DFT results

* Ca3Ga4O9 [Cmm2]: HSE06 with spin-orbit coupling where it matters, at 300 K HSE06 electron DOS mass 0.38 m_0
* GaV3O9 [C2/c]: HSE06 with spin-orbit coupling where it matters, at 300 K HSE06 electron DOS mass 5.28 m_0
* Sr3Ga2O6 [C2/m]: HSE06 with spin-orbit coupling where it matters, at 300 K HSE06 electron DOS mass 0.36 m_0
* Zn2AlO2N [Cmc2_1]: HSE06 with spin-orbit coupling where it matters, at 300 K HSE06 electron DOS mass 0.29 m_0
* BaZn2O3 [Cmc21]: HSE06 with spin-orbit coupling where it matters, at 300 K HSE06 electron DOS mass 0.34 m_0
* GaAl3N4 [Pm]: HSE06 with spin-orbit coupling where it matters, at 300 K HSE06 electron DOS mass 0.29 m_0
* chalcopyrite magnesium silicon arsenide, carriers: electrons: HSE06 with spin-orbit coupling where it matters, at 300 K HSE06 electron DOS mass 0.34 m_0
* double perovskite Ba2YBiO6 [Fm-3m]: HSE06 with spin-orbit coupling where it matters, at 300 K HSE06 electron DOS mass 0.90 m_0
* CdZn2O3 [Cc]: HSE06 with spin-orbit coupling where it matters, at 300 K HSE06 electron DOS mass 0.21 m_0
* In2TiO5 [Pnma]: HSE06 with spin-orbit coupling where it matters, at 300 K HSE06 electron DOS mass 0.32 m_0
* dicalcium stannate (Ca2SnO4) [Fd-3m]: HSE06 with spin-orbit coupling where it matters, at 300 K HSE06 electron DOS mass 0.37 m_0
* MgZn3O4 [Cm]: HSE06 with spin-orbit coupling where it matters, at 300 K HSE06 electron DOS mass 0.28 m_0